Computed values

Compound  Case  Method  Remark  Ionization energy [eV]
ordered W0.5Mo0.5Se2  sheet, uniaxial ΔL/L0 = +2.4% along the in-plane direction orthogonal to a shortest lattice vector  DFT-PBEsol  -  5.3
ordered GaSe0.5S0.5  sheet, uniaxial strain of +1% parallel to the shortest primitive vector  PBE+D3(BJ)  doubtful  5.9